According to r²SCAN+SOC, Hg1 In9 Ti4 (space group Pm, monoclinic) (near pair) (remark: doubtful: it includes the strain energy of another functional's geometry) has an interaction energy of the pair (negative for attraction) of 0.049 eV.
According to DFT-HSE06, silicon replacing gallium in Ga1 Nb6 Ti1 (space group Amm2, orthorhombic) (substituted fraction x = 1/4) has a density of states within about 0.4 eV of the Fermi level of 0.848 states/eV per atom.
At the PET-OMat-S (machine-learned potential) level, gallium replacing silicon (site 4 of 4) in C1 Ge7 Si4 Sn4 (space group P1, triclinic) (substituted fraction x = 1/8) shows a substitution energy of 0.01 eV.
At the DFT-r2SCAN level, palladium replacing germanium in germanium diselenide (GeSe₂) (space group I4̄2d, tetragonal) (substituted fraction x = 1/16) shows a substitution energy of 2.03 eV.
According to MACE-MPA-0+D3(BJ) (machine-learned potential), Ga4 In2 S3 Te3 (space group Cm, monoclinic) (remark: without LO-TO splitting) has a highest zone-center phonon frequency of 297 cm-1.
According to r²SCAN+D3(BJ), ZrSn2Se6 (space group R-3) has a formation energy of -0.75 eV/atom.
According to DFT-r2SCAN, a 2D sheet of Ca1 Cl4 Mn1 (space group P2/m, monoclinic) (number of layers: 2) has a net magnetic moment of 0.83 μB/atom.
At the MS0 level, the (010) surface of MgCuInTe3 (space group Cm) (4.4 Å film) shows an electron affinity of 3.50 eV.
At the DFT-HSE06 level, Au6 Mg2 Pd1(010) (space group C2/m, monoclinic) (thickness t = 5.9 Å) shows a work function of 4.47 eV.
According to MS1, γ-tungsten trioxide has a calculated widest gap near the Fermi level of 1.684 eV and a calculated gap between filled and empty levels of 1.684 eV. Measurements on it find a band gap of 2.7 eV (n-type).
According to GLLB-SC, hexagonal cadmium selenide has a calculated widest gap near the Fermi level of 1.449 eV and a calculated gap between filled and empty levels of 1.449 eV. When it is measured, the band gap is 1.73 eV (wurtzite).
According to DFT-HSE06, Ag7 Au1 Ca2 P4 (space group Pm, monoclinic) has a calculated band gap of 0.00 eV.